Calculations on the indium–niobium complex (InHf–NbHf) in baddeleyite-type hafnium(IV) oxide (charge -1, spin 1/2, about C1 symmetry, nucleus: Nb with 7 O at 1.94 to 2.27 Å, part of the defect and with the most spin) with DD-PBE0 on HSE06 geometries (remark: transition-metal guests' couplings missed their lab check; much of the isotropic part may be the PAW potential's error; the PAW potential put a test molecule's isotropic part far off; the orbital term is left out, and may be large) yield a ⁹³Nb Fermi contact hyperfine coupling a_iso of -242 MHz. With DD-PBE0 on HSE06 geometries, we obtain for Nb on Zr's site next to Si on Zr's site in monoclinic ZrO2 in P21/c (charge 0, spin 1/2, about C1 symmetry, nucleus: Nb with 7 O at 2.00 to 2.51 Å, part of the defect and with the most spin) (remark: transition-metal guests' couplings missed their lab check; much of the isotropic part may be the PAW potential's error; the PAW potential put a test molecule's isotropic part far off; the orbital term is left out, and may be large) a ⁹³Nb Fermi contact hyperfine coupling a_iso of -241 MHz.